Calculated properties

When the gas-phase protolysis HfF4 + HCl → HfClF3 + HF is calculated with ωB97X-D3(BJ), the ΔS‡(298 K, 1 bar) relative to separated reactants on the singlet surface is -129.8 J/(mol K) and the zero-point energy of the singlet transition state relative to the separated reactants is 1.3 kJ mol⁻¹.

When EtCpH adsorbed on Al/Ni-terminated NiAl(110) (EtCpH: 1-ethylcyclopentadiene) is calculated with r2SCAN+rVV10//rev-vdW-DF2 (remark: the same calculation in rev-vdW-DF2 missed its lab check on binding energies), the free energy of adsorption with harmonic vibrational contributions at 200 °C and 10 Pa is 0.43 eV, the free energy of adsorption with harmonic vibrational contributions at 300 °C and 10 Pa is 0.70 eV and the free energy of adsorption with harmonic vibrational contributions at 400 °C and 10 Pa is 0.97 eV.

When gaseous Ta(NEt2) (name: (diethylamido)tantalum) is calculated with binary-encounter-Bethe (BEB) theory on Hartree-Fock orbitals with an ωB97M-V threshold (remark: not checked against measurements; its ionization threshold is unsure; Hartree-Fock's electronic state may differ from DFT's), the 50 eV total electron ionisation (EI) cross-section is 18.5 Å², the 70 eV total electron ionisation (EI) cross-section is 19.1 Å², the 100 eV total electron ionisation (EI) cross-section is 18.3 Å², the 200 eV total electron ionisation (EI) cross-section is 14.2 Å², the 500 eV total electron ionisation (EI) cross-section is 8.24 Å² and the 1000 eV total electron ionisation (EI) cross-section is 4.97 Å².

When La4B2CI5 in C2/m (r2SCAN-relaxed structure, b < c < a) is calculated with r2SCAN + Boltzmann transport with a constant relaxation time (remark: this method missed its lab check on Hall coefficients for a constant mean free path; without dispersion, so weakly bound layers or chains may lie too far apart; a component's sign depends on the scattering that is assumed; so anisotropic that a polycrystal's value can lie far from the mean; numerically unsure, as it hardly conducts in one direction), the directionally averaged low-field Hall coefficient R0 at T = 295 K is -360 ×10⁻¹⁰ m³/C.

We ran PW6B95-D3(BJ)//ωB97X-D3(BJ) on the product complex of the gas-phase ligand exchange WOCl4 + Al(N(CH3)2)3 → WO(N(CH3)2)Cl3 + Al(N(CH3)2)2Cl (singlet) (remark: not checked against measurements) and found that its enthalpy relative to the separated reactants at 298 K is -182.0 kJ mol⁻¹.

We ran r2SCAN+rVV10 on Gd,Ti-codoped t-HfO2 (P42/nmc) with 12.5% Gd and 6.25% Ti on the cation sublattice and 3.12% of O sites vacant for charge compensation (no applied stress, one SQS realization with cell contents Hf26Gd4Ti2O62) (remark: the tetragonal cell is distorted, and is tetragonal only on average; nearer to cubic than to tetragonal) and found that its CN_eff(Gd) is 7.7, its mean bond length around Gd is 2.366 Å, its CN_eff(Hf) is 6.7, its mean bond length around Hf is 2.134 Å, its CN_eff(Ti) is 5.0 and its mean bond length around Ti is 1.944 Å.

We ran r2SCAN+rVV10 on the 180° DW on (100) in o-HfO2 (Pca21) (+3% a-axis and 0% b-axis strain transverse to the polar axis, tetragonal pattern maintained, polar layers in registry) (remark: not checked against measurements) and found that its calculated band gap (of a single domain, on the supercell's k-mesh) is 5.0 eV, its calculated band gap (with the walls, on the supercell's k-mesh) is 5.0 eV, its VBM shift relative to a single domain is 0.03 eV and its ΔEc relative to a single domain is 0.01 eV.

When the transition state of the gas-phase ligand exchange Mo(CH2CHCH2)Cp(CO)2 + Al(CH3)3 → Mo(CH2CHCH2)(CH3)(CO)2 + Al(CH3)2Cp (singlet path, step 1 of 2) is calculated with ωB97X-D3(BJ), the magnitude of ν_imag is 143 cm⁻¹ and the net Hirshfeld charge on the first reactant moiety is 0.19 e.

We ran transition-state theory on rev-vdW-DF2//r2SCAN+rVV10 on HfCl4 adsorbed on a full inhibitor layer of butylamine (bound by BuNH2 → C4H11N*; 1.7 per nm²), less one molecule per cell, on amorphous Si3N4 film surface with NH2 and NH site densities of 4.3 and 4.3 nm⁻², respectively (A = 1.16 nm², P = 10 Pa) (remark: not checked against measurements; one patch of a glass that a learned potential made; the slab has a lower form; with estimated vibrations) and found that its lg θeq for molecular adsorption at 250 °C, with no reactions considered is 0.0.

We ran r2SCAN on HSE06 geometries on a pair made of an In vacancy defect and N replacing O in IGZO in P2/m (Ga and Zn ordered in rows, charge 0, spin 1, on the In site with 6 O at a mean 2.19 Å and the O site with 1 Ga and 3 In at a mean 2.15 Å, about C1 symmetry, nucleus: O with 1 N at 1.23 Å, part of the defect, 1.23 Å from the atom with the most spin) and found that its ¹⁷O nuclear quadrupole coupling e²Qq/h is -5.79 MHz and its atomic spin population (Voronoi partitioning) is 0.834 electrons.

We ran scalar-relativistic ωB97M-V on a pair of neutral V and Ag atoms in vacuum (lowest state found, head-on (180° c.m. scattering), c.m. energies) (remark: not checked against measurements) and found that its closest-approach distance at 1 eV is 1.970 Å, its closest-approach distance at 3 eV is 1.830 Å, its closest-approach distance at 10 eV is 1.586 Å, its closest-approach distance at 30 eV is 1.331 Å, its closest-approach distance at 100 eV is 1.051 Å and its closest-approach distance at 300 eV is 0.817 Å.

We ran DD-RSH-CAM on Au replacing Ti in anatase titanium dioxide in I4_1/amd (remark: a charge may not be stable) and found that its PL FWHM (300 K, electron capture, initial charge +1) is 0.77 eV.